Simulation summary

Q: What does DFT-r2SCAN give for Y2ZnS4 (Pnma, orthorhombic) (300 K)?
A: The third-order force as a percentage of the second-order force for classical thermal displacements is 20, the percent of heat-carrying phonon scattering due to four-phonon processes is 7 and the percentage of lattice thermal conductivity from wave-like tunnelling is 6.

Task: estimate the r²SCAN with spin–orbit coupling result for holes in Ba2Zr3O8 (C2/m, monoclinic).
Answer: thermoelectric power (TEP) at 900 K with doping of 1e+18 per cubic centimetre 853 μV K⁻¹, thermoelectric power (TEP) at 900 K with doping of 1e+19 per cubic centimetre 655 μV K⁻¹, thermoelectric power (TEP) at 900 K with doping of 1e+20 per cubic centimetre 456 μV K⁻¹ and thermoelectric power (TEP) at 900 K with doping of 1e+21 per cubic centimetre 258 μV K⁻¹